First-principles data

Task: estimate the r2SCAN+D3(BJ)-ATM result for the (11-20) surface of ZrTiNb2N4 (P3m1) (6.0 Å film).
Answer: specific surface energy 2.86 J m⁻²

Q: What does HSE give for Rh6Al6Si2Ge (No. 148)?
A: The mean density of states in a window of roughly ±0.4 eV centred on EF is 0.316 states/eV per atom and the mixing enthalpy with respect to P-3m1 Rh2Al2Si and P-3m1 Rh2Al2Ge is 1.175 meV/atom.

Q: What does r2SCAN+D3(BJ)-ATM give for the (10-10) surface of CsVI3 (P63/mmc) (20.7 Å film) (remark: not the ground state)?
A: The highest spin moment of any atom is 2.787 μB.

Q: What does r²SCAN give for neutral N at an interstitial site in tetragonal CsO2 (No. 139) (24-atom host supercell, Cs-rich regime)?
A: The ΔEf is -1.08 eV.

Task: estimate the r²SCAN result for a neutral vacant vanadium site in V3Pd4 (No. 191) (28-atom host supercell, Pd-rich regime).
Answer: ΔEf 1.12 eV

Task: estimate the r²SCAN result for neutral antisite Na on the Hg sublattice in NaBaHgBi (No. 216) (calculated in a cell of 32 atoms).
Answer: average outward breathing displacement of the defect's nearest neighbours 0.097 angstrom and displacement d_max of the most displaced host atom 0.119 angstrom

Q: What does r²SCAN give for ordered ScSe0.5S0.5 (No. 160) (remark: doubtful: the average over energy may be far from the value at the Fermi level itself, and can even change the other way)?
A: The mean density of states in a window of roughly ±0.4 eV centred on EF is 0.325 states/eV per atom.

Task: estimate the r²SCAN result for a neutral vacant Ga site in Zr2GaN (No. 160) (calculated in a cell of 28 atoms).
Answer: mean density of states in a window of roughly ±0.4 eV centred on EF 0.457 states/eV per atom

Q: What does PET-OMAD-S (machine-learned potential) give for a neutral vacant Ba site (next to 8 Ba) in ordered Ba0.75Sr0.25 (No. 63) (32-atom host supercell, Sr-rich regime)?
A: The ΔEf is 0.69 eV.

Task: estimate the HSE result for a Mg substitutional on Ca in Ca2Rh3Pt (No. 166) (substitution level 1/8).
Answer: substitutional energy 0.72 eV

Task: estimate the PET-MAD-S 1.6 (machine-learned potential) result for SrIrRh2Ga4 (No. 166).
Answer: E_form -0.61 eV atom⁻¹

Task: estimate the SevenNet-0+D3(BJ) (machine-learned potential) result for a neutral vacant O site in LiTiNO (No. 59) (pure-element reservoirs, 32-atom supercell).
Answer: ΔEf 5.71 eV

Task: estimate the r²SCAN result for Hf substituting for Nb (8-fold site) in TaNb6Ru7 (P-1) (1 in 12).
Answer: substitutional energy -0.91 eV

Q: What does BEEF-vdW give for WMoCrC3 (No. 156)?
A: The mean density of states in a window of roughly ±0.4 eV centred on EF is 0.265 states/eV per atom.

Task: estimate the GGA-PBEsol result for a neutral H vacancy (site 2 of 2) in Cs2PtH4 (P42/mnm) (28-atom cell).
Answer: M_tot per cell 1.001 μB and highest spin moment of any atom 0.279 μB

Q: What does PET-OMat-S (machine-learned potential) give for SrMgGa4 (No. 187)?
A: The bulk modulus is 36 GPa.